{"compound": "initially bare CoSi2(111), ending in a Si-Co-Si trilayer, after adsorbing 16.4 Br per nm²", "system": "1.10 nm² cell", "method": "r²SCAN+rVV10", "remark": "a rebuilt layer, which a real surface needn't reach; r2SCAN+rVV10's magnetism here may be an artefact", "avg. Bader partial charge, added Br on 1 Si [e]": -0.67, "d_Br-Si (avg.), added Br bound to 1 Si [Å]": 2.207}
{"compound": "4H-SiC(0001):H (1 ML H on the top Si layer) after substitution of 6.1 H nm⁻² by Cl", "system": "in-plane supercell area: 0.98 nm2", "method": "r²SCAN+rVV10", "remark": "on the hexagonally stacked one of this polytype's two terraces", "avg. Bader partial charge, added Cl on 1 Si [e]": -0.77, "d_Cl-Si (avg.), added Cl bound to 1 Si [Å]": 2.056}
{"compound": "Ge(111) with a full top-site H termination (one H per top Ge atom) after adsorbing 2.4 HCl per nm²", "system": "in-plane supercell area: 1.25 nm2", "method": "r²SCAN+rVV10", "remark": "a rebuilt layer, which a real surface needn't reach", "avg. Bader partial charge, added Cl on 1 Ge [e]": -0.57, "d_Cl-Ge (avg.), added Cl bound to 1 Ge [Å]": 2.189}
{"compound": "initially clean In0.5Ga0.5As(110) after adsorption of 1.4 Cl atoms per nm²", "system": "in-plane supercell area: 1.46 nm2", "method": "r²SCAN+rVV10", "remark": "a rebuilt layer, which a real surface needn't reach; the alloy is an ordered stand-in", "average Bader charge on added Cl atoms bonded to 1 Ga and 1 In [e]": -0.67, "avg. Cl–Ga bond length, added Cl coordinated by 1 Ga and 1 In atoms [Å]": 2.378, "mean In–Cl bond length for added Cl bonded to 1 Ga and 1 In [Å]": 2.756}
{"compound": "GaN(0001), with NH2 on three in four of the top Ga atoms and NH3 on the rest, after replacing 5.7 NH2 per nm² by Cl", "system": "1.05 nm² cell", "method": "r²SCAN+rVV10", "remark": "the polar slab has an unscreened field", "avg. Bader partial charge, added Cl on 1 Ga [e]": -0.64, "d_Cl-Ga (avg.), added Cl bound to 1 Ga [Å]": 2.217}
{"compound": "initially clean ZrN(100) after adsorption of 4.8 Cl atoms per nm²", "system": "in-plane supercell area: 0.84 nm2", "method": "r²SCAN+rVV10", "avg. Bader partial charge, added Cl on 1 Zr [e]": -0.66, "d_Cl-Zr (avg.), added Cl bound to 1 Zr [Å]": 2.391}